Simulation summary

Q: What does LAK on r2SCAN geometries give for an O vacancy with one H 2.7 Å away (charge 0; as H on metal; the missing O was bonded to 1 In and 3 Zn; the metals nearest to the vacant site are Zn at 1.8 Å, Zn at 1.9 Å, Zn at 1.9 Å, In at 2.6 Å and In at 2.9 Å) in amorphous In-Zn oxide (In:Zn = 1:2) (remark: not checked against measurements; a learned potential made the glass; it may ionize in a larger cell; this form is never the stable one in HSE06)?
A: The standard deviation of the whole ESR pattern from In, Ga and H hyperfine splittings is 15.0 mT, the standard deviation of the whole ESR pattern from In, Ga and H hyperfine splittings (without the nucleus that adds most) is 12.2 mT and the participation ratio of the spin (as a share of a cell of about 160 atoms) is 0.070.